DFT results

We ran rev-vdW-DF2 on Ni_5 on OH-covered monoclinic HfO2(-111) (terminal OH: 2.3 nm⁻², bridging OH: 2.3 nm⁻²) (best structure from the search, no reaction with the substrate) (remark: the same calculation in r2SCAN+rVV10 missed its lab check; rests on an intact structure that is metastable against reacting with the surface) and found that its energy to split into adsorbed clusters of 3 and 2 atoms is 1.81 eV.